Simulation summary

surface step (CH3)2NNH2* + O* → CH3N(CH2)NH2* + OH* on the (0001) face of ruthenium by harmonic transition-state theory on r²SCAN+rVV10//rev-vdW-DF2 (remark: the same calculation in rev-vdW-DF2 missed its lab check on barriers) -> log10 of the forward reaction rate per site in s⁻¹ at unit coverages and 200 °C -1.0, log10 of the forward reaction rate per site in s⁻¹ at unit coverages and 300 °C 1.3, log10 of the forward reaction rate per site in s⁻¹ at unit coverages and 400 °C 3.0, log10 of the reverse rate coefficient in s⁻¹ per surface site at 300 °C, for unit coverages of the reacting species 3.1
the reaction CH3C(CH)N* → CH3CN* + CH* on Mo(110) by harmonic transition-state theory on optB88-vdW//rev-vdW-DF2 (remark: the same calculation in rev-vdW-DF2 missed its lab check on barriers) -> log10(k_1/s⁻¹), forward step, T = 200 °C 6.5, log10(k_1/s⁻¹), forward step, T = 300 °C 7.6, log10(k_1/s⁻¹), forward step, T = 400 °C 8.5, log10 of the reverse rate coefficient in s⁻¹ per surface site at 300 °C, for unit coverages of the reacting species 1.3
the reaction SiCl2* → SiCl* + Cl* on Rh(111) by harmonic transition-state theory on optB88-vdW//rev-vdW-DF2 (remark: the same calculation in rev-vdW-DF2 missed its lab check on barriers) -> log10(k_1/s⁻¹), forward step, T = 200 °C 11.6, log10(k_1/s⁻¹), forward step, T = 300 °C 11.8, log10(k_1/s⁻¹), forward step, T = 400 °C 11.9, log10 of the reverse rate coefficient in s⁻¹ per surface site at 300 °C, for unit coverages of the reacting species 7.6, log10 of the reactive sticking coefficient at 300 °C 0.0